DFT results

crystal & space group & case & method & remark & calculated band gap [eV] & measured \\
\hline
ordered In0.5Ga0.5Al2NP2 & Cm, No. 8 & - & HSE06 & - & 1.5 & - \\
MgAu2Al intermetallic & Fm-3m, No. 225 & - & TM & - & 0.0 & - \\
WMo2TaO8 & P2/m & - & HSE06 & - & 0.0 & - \\
La5Pb2O12 & C2/m & - & HISS & - & 0.0 & - \\
Ba2CdO3 (barium cadmium oxide) & I4/mmm, No. 139 & - & MS2 & - & 1.8 & - \\
Nb2ZrSeTe5 & P3m1, No. 156 & -1.2% isotropic strain within the (0001) plane & HSE06+D3(BJ) & - & 0.0 & - \\
ordered Ge0.5Si0.5O2 & F-43m, No. 216 & - & GW (G₀W₀@HSE06) & - & 8.5 & - \\
Cu2HgSiS4 & I-42m, No. 121 & at p = 6 GPa & r2SCANh & - & 1.6 & - \\
C7H5NO5 & P-1, No. 2 & (100) in-plane biaxial strain of +1.6%, no out-of-plane cell relaxation & DD-r2SCANH & - & 5.3 & - \\
CsUAuTe3 (cesium uranium gold telluride) & Cmcm, No. 63 & - & r²SCAN & doubtful: so small a gap may close between the k-points & 0.0 & - \\
wurtzite aluminum arsenide & - & uniaxially strained by +1% along [0001] & GW (G₀W₀@PBE) & - & 2.2 & unstrained AlAs (phase not stated): band gap 2.22 eV (77 K, indirect) \\
CsNpCuS3 (cesium neptunium copper sulfide) & Cmcm, No. 63 & uniaxially strained by +1% along [010] & HSE06 & doubtful & 1.9 & - \\
IrSbTe & Pmn21, No. 31 & lattice parameters set to IrAsTe values & r²SCAN & - & 0.3 & - \\
SnNS3 & R-3, No. 148 & uniaxially strained by -2.4% along [11-20] & HSE06 & - & 0.0 & - \\
Cu2SiSe3 & Cc, No. 9 & - & PBEsol & doubtful: it relaxed to a cell whose proportions differ from the given one's by over 8% & 0.3 & - \\
Ti2ZnN (titanium zinc nitride) & P63/mmc, No. 194 & - & PBEsol & - & 0.0 & - \\